Simulation summary

strontium copper manganese oxide (SrCuMn2O5) [P21/c]; r2SCAN+U; density ρ 5.44 g cm⁻³; signed distance to the hull of all other phases (positive above) 42 meV atom⁻¹
AcSbS3 [P212121]; r2SCAN+rVV10; density ρ 5.85 g cm⁻³; signed distance to the hull of all other phases (positive above) -23 meV atom⁻¹; cohesion energy 4.63 eV per atom
intermetallic HfFeZn2 [Pnma]; r2SCAN meta-GGA; density ρ 10.07 g cm⁻³; signed distance to the hull of all other phases (positive above) 24 meV atom⁻¹; cohesion energy 3.70 eV per atom; N(EF) 0.45 per eV per atom
manganese copper zinc phosphide (MnCuZnP2) [Immm]; r2SCAN+rVV10; density ρ 6.16 g cm⁻³; signed distance to the hull of all other phases (positive above) 279 meV atom⁻¹; cohesion energy 3.35 eV per atom; N(EF) 0.30 per eV per atom
ZnSiO2 [P-3]; r2SCAN meta-GGA; density ρ 3.42 g cm⁻³; signed distance to the hull of all other phases (positive above) 37 meV atom⁻¹; cohesion energy 5.18 eV per atom; N(EF) 0.05 per eV per atom
cobalt gallium selenide (CoGa2Se3) [R-3m]; r2SCAN+rVV10; density ρ 5.24 g cm⁻³; signed distance to the hull of all other phases (positive above) 60 meV atom⁻¹; cohesion energy 3.71 eV per atom
AgThSbO [P4/nmm]; r2SCAN meta-GGA; density ρ 9.65 g cm⁻³; signed distance to the hull of all other phases (positive above) 24 meV atom⁻¹; cohesion energy 5.45 eV per atom
MgAl2S4 [P-4m2], no spin; r2SCAN+rVV10; density ρ 2.69 g cm⁻³; cohesion energy 4.46 eV per atom
copper gold germanide (CuAuGe) [P4/nmm]; r2SCAN meta-GGA; density ρ 11.55 g cm⁻³; signed distance to the hull of all other phases (positive above) 113 meV atom⁻¹; cohesion energy 3.66 eV per atom; N(EF) 0.34 per eV per atom
copper tantalum oxide (Cu4TaO4) [C2221]; r2SCAN meta-GGA; density ρ 7.24 g cm⁻³; signed distance to the hull of all other phases (positive above) 62 meV atom⁻¹; cohesion energy 5.27 eV per atom
gallium aluminum telluride (GaAl3Te6) [Pnma], spin polarization neglected; r2SCAN+rVV10; density ρ 4.85 g cm⁻³; cohesion energy 3.38 eV per atom
Au2MoO6C [P-1]; r2SCAN+rVV10; density ρ 6.95 g cm⁻³; signed distance to the hull of all other phases (positive above) 67 meV atom⁻¹; cohesion energy 5.06 eV per atom
tantalum molybdenum oxide (Ta2Mo2O11) [R-3m]; r2SCAN+rVV10; density ρ 5.30 g cm⁻³; signed distance to the hull of all other phases (positive above) 16 meV atom⁻¹; cohesion energy 6.56 eV per atom
CmTeI [Pmmn]; r2SCAN+rVV10; density ρ 6.99 g cm⁻³; signed distance to the hull of all other phases (positive above) 24 meV atom⁻¹; cohesion energy 4.22 eV per atom
Ba2Ge2Bi [P21/c]; r2SCAN meta-GGA; density ρ 5.59 g cm⁻³; signed distance to the hull of all other phases (positive above) 31 meV atom⁻¹; cohesion energy 3.61 eV per atom
PdHf2O6 [Pca21]; r2SCAN meta-GGA; density ρ 9.18 g cm⁻³; signed distance to the hull of all other phases (positive above) 33 meV atom⁻¹; cohesion energy 6.41 eV per atom
Ba2BiCoO5 [Pbcm]; r2SCAN+U; density ρ 7.06 g cm⁻³; signed distance to the hull of all other phases (positive above) 22 meV atom⁻¹
niobium platinum germanide (NbPtGe) [Pnma]; r2SCAN meta-GGA; density ρ 12.45 g cm⁻³; signed distance to the hull of all other phases (positive above) -9 meV atom⁻¹; cohesion energy 5.91 eV per atom; N(EF) 0.53 per eV per atom
Ag2LiAsO4 [P-42c]; r2SCAN meta-GGA; density ρ 5.65 g cm⁻³; signed distance to the hull of all other phases (positive above) 54 meV atom⁻¹; cohesion energy 3.81 eV per atom
Ca11La3Sm2O14 [P4/mmm]; r2SCAN0; density ρ 4.90 g cm⁻³; signed distance to the hull of all other phases (positive above) 40 meV atom⁻¹
gallium carbide (Ga5C4) [P-1]; r2SCAN meta-GGA; density ρ 4.72 g cm⁻³; signed distance to the hull of all other phases (positive above) 42 meV atom⁻¹; cohesion energy 4.92 eV per atom; N(EF) 0.15 per eV per atom
Cu2IrO4 [Fd-3m]; r2SCAN meta-GGA; density ρ 8.43 g cm⁻³; signed distance to the hull of all other phases (positive above) 393 meV atom⁻¹; cohesion energy 4.21 eV per atom; N(EF) 0.50 per eV per atom
YFeGeH [P4/nmm]; DFT (PBEsol); density ρ 6.60 g cm⁻³; signed distance to the hull of all other phases (positive above) -34 meV atom⁻¹; N(EF) 0.21 per eV per atom
bismuth orthoniobate [P21]; r2SCAN meta-GGA; density ρ 5.35 g cm⁻³; cohesion energy 5.51 eV per atom; vs experimental value: BiNbO4 (phase not stated): density 7.297 g/cm³ (from XRD lattice parameters)